amorphous oxide of Ga and Zn in the atomic ratio 1:5, O atom (neighbours Ga at 1.79 Å (which has 4 O), Ga at 1.83 Å (4 O), Zn at 2.12 Å (5 O)), defect-free quenched configuration #5, spectral broadening 1 eV, measured ZnO peak used as the energy calibration standard by r²SCAN with a full core hole (remark: not checked against measurements; a learned potential made the glass) → peak cross-section of the O K-edge absorption (1st of 3 peaks) 0.99 Mb, peak cross-section of the O K-edge absorption (2nd of 3 peaks) 0.90 Mb, peak cross-section of the O K-edge absorption (3rd of 3 peaks) 0.45 Mb